Simulation summary

[DFT (PBEsol)] LiMnPO4 (lithium manganese phosphate) [I-4], (100)-oriented surface, 4.8 Å thick layer: largest spin moment on one atom = 3.860 μB
[DFT (PBE)] monoclinic GaAlO3, Mg atom occupying a Ga lattice site, doped with 16.7% magnesium: largest spin moment on one atom = 0.141 μB
[PBE+D3(BJ)] MnBi2Te4 [R-3m], ultrathin sheet, 2 ML: largest spin moment on one atom = 4.171 μB
[r2SCAN meta-GGA] Ir2RuFe6Ni3 [Cmmm]: largest spin moment on one atom = 3.105 μB
[r2SCAN+rVV10] In16O23N [P1]: largest spin moment on one atom = 0.670 μB
[r2SCAN meta-GGA] Ni9Al2Ge [P-3m1]: largest spin moment on one atom = 0.272 μB
[HSEsol] VSnS4, sheet: largest spin moment on one atom = 1.223 μB
[DFT (PBE)] Ba2ZrTiO6 [P4mm], neutral O vacancy (next to 2 Zr), 40-atom simulation cell: largest spin moment on one atom = 0.000 μB
[mBJ] Ge3Si3N8 [Cc], In atom occupying a Ge lattice site (site 2 of 3), 1 of 6 replaced: largest spin moment on one atom = 0.284 μB
[r2SCAN meta-GGA] Sr2LaRuO6 [R-3]: largest spin moment on one atom = 1.666 μB
[DFT (PBE)] Ba2FeTaO6 (barium iron tantalate) [P4/mmm]: largest spin moment on one atom = 3.558 μB, shear modulus (Hill average) = 84.07 GPa, Young's modulus (Hill average) = 208.8 GPa, elastic constant C11 = 291.4 GPa, elastic constant C12 = 77.91 GPa, elastic constant C13 = 88.66 GPa
[DFT (PBE)] SbNi2AlO6 [R3]: largest spin moment on one atom = 1.474 μB